First-principles data

We ran r2SCAN on Pd6AuCu (P4/mmm) (+1.2% uniaxial strain along [001]) and found that its E(ε) − E(0) is 0.615 meV/atom and its σ (uniaxial, tension positive) is 1.115 GPa. When MoNb$_{2}$Te$_{6}$ (C2/m) ((100) in-plane biaxial strain of +1%, no out-of-plane cell relaxation) is calculated with r²SCAN+D3(BJ), the E(ε) − E(0) is 1.318 meV/atom and the average in-plane stress (tensile positive) is 0.946 GPa. When cubic potassium hexachlorostannate(IV) (Fm-3m) (biaxial ε$_{∥}$ = +2%, (001) plane) is calculated with PBEsol, the E(ε) − E(0) is 0.785 meV/atom and the average in-plane stress (tensile positive) is 0.375 GPa. We ran PBEsol on ordered V$_{3}$Al$_{0.5}$Ga$_{0.5}$ (P-4m2) ((001) in-plane biaxial strain of -1.5%, no out-of-plane cell relaxation) (remark: doubtful) and found that its E(ε) − E(0) is 7.512 meV/atom. We ran r2SCAN on ordered PbSe$_{0.5}$S$_{0.5}$ (P4/mmm) (biaxial ε$_{∥}$ = +1.5%, (001) plane) and found that its E(ε) − E(0) is 5.243 meV/atom and its average in-plane stress (tensile positive) is 1.956 GPa. When Nb$_{2}$CSe$_{2}$ (R-3m) (biaxial ε$_{∥}$ = -2%, (0001) plane) is calculated with rev-vdW-DF2, the E(ε) − E(0) is 12.70 meV/atom and the average in-plane stress (tensile positive) is -5.928 GPa. We ran PBEsol on MgHg3Se3Te (P3m1) (+3% biaxial strain in the (11-20) plane) and found that its E(ε) − E(0) is 10.46 meV/atom and its average in-plane stress (tensile positive) is 1.945 GPa. We ran PET-OMat-S (machine-learned potential) on zinc orthotitanate (P4$_{3}$22) (biaxial ε$_{∥}$ = +0.75%, (001) plane) and found that its E(ε) − E(0) is 0.704 meV/atom and its average in-plane stress (tensile positive) is 1.334 GPa. When SnNi$_{7}$ (P-6m2) (biaxial ε$_{∥}$ = -1.2%, (0001) plane) is calculated with SevenNet-0 (machine-learned potential), the E(ε) − E(0) is 3.673 meV/atom and the average in-plane stress (tensile positive) is -4.298 GPa. When magnesium germanium nitride (R-3m) (+0.5% [1-100] uniaxial strain) is calculated with PBEsol, the E(ε) − E(0) is 0.233 meV/atom and the σ (uniaxial, tension positive) is 2.042 GPa. We ran PET-OMAD-S (machine-learned potential) on NbPt (Pmma) (+2.4% shear strain between [010] and [001]) and found that its E(ε) − E(0) is 1.906 meV/atom and its shear stress τ is 1.661 GPa. When SiSn (P63mc) (+3% biaxial strain in the (0001) plane, other dimensions held) is calculated with GFN1-xTB (tight binding), the E(ε) − E(0) is 21.07 meV/atom and the average in-plane stress (tensile positive) is 3.860 GPa. We ran LDA on zinc-blende MgSe (F-43m) (+1.5% biaxial strain in the (001) plane) and found that its E(ε) − E(0) is 1.421 meV/atom and its average in-plane stress (tensile positive) is 0.586 GPa. We ran EAM (force field) on NiPt$_{5}$Fe$_{6}$ (Immm) (biaxial ε$_{∥}$ = +2%, (100) plane) and found that its E(ε) − E(0) is 3.475 meV/atom and its average in-plane stress (tensile positive) is 1.986 GPa. We ran MACE-MPA-0 (machine-learned potential) on NiPd$_{6}$Co$_{2}$ (Fmmm) (biaxial ε$_{∥}$ = +1.5%, (001) plane) and found that its E(ε) − E(0) is 3.671 meV/atom and its average in-plane stress (tensile positive) is 2.660 GPa. When Cu4Al (P213) (+1% biaxial strain in the (110) plane) is calculated with PET-OMAD-S (machine-learned potential), the E(ε) − E(0) is 1.540 meV/atom and the average in-plane stress (tensile positive) is 2.037 GPa. When spinel zinc gallate ((001) in-plane biaxial strain of +1.5%, no out-of-plane cell relaxation) is calculated with GFN1-xTB (tight binding), the E(ε) − E(0) is 3.083 meV/atom and the average in-plane stress (tensile positive) is 2.709 GPa. We ran PET-OMAD-S (machine-learned potential) on Zr4Te5S (C2/m) (+3% biaxial strain in the (010) plane, other dimensions held) and found that its E(ε) − E(0) is 16.08 meV/atom and its average in-plane stress (tensile positive) is 3.004 GPa. When Hf3FeCo2 (P-3m1) (+6.75% shear strain between [11-20] and [1-100]) is calculated with MACE-MPA-0 (machine-learned potential), the E(ε) − E(0) is 13.90 meV/atom and the shear stress τ is 4.214 GPa. We ran CHGNet 0.3.0 (machine-learned potential) on SnZrLaKO$_{6}$ (I-4) (biaxial ε$_{∥}$ = -1%, (110) plane) and found that its E(ε) − E(0) is 2.438 meV/atom and its average in-plane stress (tensile positive) is -2.820 GPa. We ran Stillinger-Weber (force field) on ordered Hg$_{0.75}$Zn$_{0.25}$S$_{0.5}$Se$_{0.5}$ (Cmm2) (-3% [100] uniaxial strain) and found that its E(ε) − E(0) is 4.054 meV/atom and its σ (uniaxial, tension positive) is -1.511 GPa. We ran EAM (force field) on Ti2WMoCo8 (P3m1) (+1.8% shear strain between [0001] and [1-100]) and found that its E(ε) − E(0) is 0.661 meV/atom and its shear stress τ is 0.901 GPa. We ran PET-MAD-S 1.6 (machine-learned potential) on monoclinic TaBiBa$_{2}$O$_{6}$ (-1% [100] uniaxial strain) and found that its E(ε) − E(0) is 0.816 meV/atom and its σ (uniaxial, tension positive) is -1.667 GPa. When Zr2Co2Ni (Immm) (-1.6% biaxial strain in the (001) plane) is calculated with MACE-MPA-0 (machine-learned potential), the E(ε) − E(0) is 6.544 meV/atom and the average in-plane stress (tensile positive) is -4.383 GPa. When FeMgLiO$_{3}$ (Imm2) (+0.75% [001] uniaxial strain) is calculated with PET-OMat-S (machine-learned potential), the E(ε) − E(0) is 0.367 meV/atom and the σ (uniaxial, tension positive) is 1.664 GPa. When niobium diphosphide (C2/m) (biaxial ε$_{∥}$ = -1%, (010) plane) is calculated with HISS, the E(ε) − E(0) is 5.459 meV/atom and the average in-plane stress (tensile positive) is -5.716 GPa. We ran SevenNet-0 (machine-learned potential) on RbErS2 (R-3m) (+2% uniaxial strain along [1-100]) and found that its E(ε) − E(0) is 2.108 meV/atom and its σ (uniaxial, tension positive) is 1.266 GPa. When Cu$_{6}$Ba$_{3}$SiGe$_{2}$ (C2/m) (biaxial ε$_{∥}$ = +0.75%, (001) plane) is calculated with HSE06 (remark: doubtful), the E(ε) − E(0) is 1.338 meV/atom. When CB$_{4}$Cl$_{6}$O (R3m) (shear strain of +4.5% between the [11-20] and [0001] directions) is calculated with PET-OMAD-S+D3(BJ) (machine-learned potential), the E(ε) − E(0) is 0.204 meV/atom and the shear stress τ is 0.103 GPa. We ran PBEsol on ordered InCuHfSe$_{2.5}$S$_{0.5}$ (Pm) (uniaxial ε_[100] = +3%, ε$_{⊥}$ = 0) and found that its E(ε) − E(0) is 2.846 meV/atom and its σ (uniaxial, tension positive) is 1.392 GPa. When wurtzite-derived Zn$_{2}$PN$_{3}$ (+1.2% [100] uniaxial strain) is calculated with PET-OMAD-S (machine-learned potential), the E(ε) − E(0) is 1.207 meV/atom and the σ (uniaxial, tension positive) is 3.040 GPa. We ran PET-MAD-S 1.6 (machine-learned potential) on ordered RuNi$_{3}$Si$_{1.5}$Ge$_{0.5}$ (Pm) (biaxial ε$_{∥}$ = -0.5%, (100) plane) and found that its E(ε) − E(0) is 0.340 meV/atom and its average in-plane stress (tensile positive) is -0.926 GPa.